Calculated properties

compound  case  method  remark  ¹⁷O QCC (C_Q) [MHz]  electric-field-gradient (EFG) asymmetry η
a-In–Ga–Zn–O with cation ratio In:Ga:Zn = 3:2:1  O atom (bonded to 2 In, 1 Ga and 1 Zn at 2.07 to 2.16 Å), no defects, quench #3  r2SCAN meta-GGA  such values missed their lab check; a learned potential made the glass  2.59  0.64